First-principles data

Crystal  Case  Method  Remark  Result
hydroxylated α-cristobalite SiO2(101) (single silanols, 4.9 OH/nm²)  band of the bend of CH bonded to two C and Ru (mixed with the skeletal bend at CH bonded to two C and Ru; the 6th highest in wavenumber of 6 such; 5 modes per cell) at the reacting site before the step O-Ru(C5H5)(CO)2* + H2O → O-Ru(OH)(CO)2* + CpH (earlier: RuCpEt(CO)2 binds at O-H and loses Et as C2H6), computational cell 1.6 nm² in area  DFT-PBEsol  not checked against measurements  IR intensity per cell with the field normal to the surface 16 km/mol
monoclinic Ga2O3  N_O–Li_i pair, charge +1, spin 1/2, on the O site with 3 Ga at a mean 1.87 Å, about C1 symmetry, nucleus: Ga with 3 O at 1.84 to 1.87 Å and 1 N at 1.89 Å, 1.89 Å from the atom with the most spin  r2SCAN on HSE06 geometries  -  ⁶⁹Ga nuclear quadrupole coupling eQV_zz/h 15.1 MHz; Voronoi atomic spin population ρ -0.003 electrons
gaseous TiCl4(py)  name: tetrachloro(pyridine)titanium  G0W0@ωB97X-D3(BJ)//ωB97X-D3(BJ)  not checked against measurements  binding energy of the occupied level numbered 19 from the HOMO, degenerate sets counted once 18.7 eV; binding energy of the occupied level numbered 20 from the HOMO, degenerate sets counted once 21.5 eV; binding energy of the occupied level numbered 21 from the HOMO, degenerate sets counted once 24.2 eV; binding energy of the occupied level numbered 22 from the HOMO, degenerate sets counted once 24.6 eV; binding energy of the occupied level numbered 23 from the HOMO, degenerate sets counted once 24.8 eV; binding energy of the occupied level numbered 24 from the HOMO, degenerate sets counted once 25.0 eV
clean titanium (0001) surface  ordered monolayer of the amine C6H7N (R-NH2 → RNH2*, R = phenyl), surface density 3.37 molecules per nm², 1 in each cell  rev-vdW-DF2  not checked against measurements; r2SCAN+rVV10's magnetism here may be an artefact; a ring has leant over, and binds through its carbons; without spin, though the layer may be magnetic  per-molecule reaction energy ΔEr (from the uncoated surface and gaseous reactant, ΔEr < 0 favorable) -3.16 eV; energy change per unit area on reaction of the gas with the uncoated surface (negative if energy is released) -10.6 eV/nm²